{"compound": "InCuSc2O4", "space_group": "P-6m2", "method": "DFT (PBE)", "lowest zone-centre optic mode frequency (negative when imaginary) [1/cm]": 40.44}